Calculated properties

DFT-r2SCAN gives interstitial H in amorphous In-Ti oxide (In:Ti = 5:1) (charge +1, as a hydroxyl whose O is bonded to In at 2.13 Å, In at 2.19 Å, In at 2.25 Å, with the next O 1.63 Å from H) (remark: a learned potential made the glass; this method's wavenumbers just missed their lab check) a ν_O-H (harmonic) of 3086 cm-1, an O–H bond length of 0.996 Å and a Bader charge of H of 0.64 e. DFT-r2SCAN gives interstitial hydrogen in amorphous indium scandium oxide (In:Sc = 5:1) (charge -1, hydroxyl O bonded to In at 2.20, 2.23 and 2.49 Å, next O at 1.54 Å from H) (remark: a learned potential made the glass; this method's wavenumbers just missed their lab check) a ν_O-H (harmonic) of 2599 cm-1, an O–H bond length of 1.022 Å and a Bader charge of H of 0.62 e. DFT-r2SCAN predicts that interstitial hydrogen in amorphous SnO₂ (charge -1, hydroxyl O bonded to Sn at 2.08 and 2.14 Å, next O at 1.53 Å from H) (remark: a learned potential made the glass; this method's wavenumbers just missed their lab check) has a ν_O-H (harmonic) of 2521 cm-1, an O–H bond length of 1.028 Å and a Bader charge of H of 0.63 e. DFT-r2SCAN predicts that amorphous indium gallium tin oxide (In:Ga:Sn = 1:1:1 in atomic ratio) with interstitial hydrogen (hydroxyl on Ga and In (O–metal distances 1.91 and 2.16 Å in that order), charge +1, closest O to H outside the hydroxyl at 1.75 Å) (remark: a learned potential made the glass; this method's wavenumbers just missed their lab check) has a ν_O-H (harmonic) of 3343 cm-1, an O–H bond length of 0.983 Å and a Bader charge of H of 0.61 e.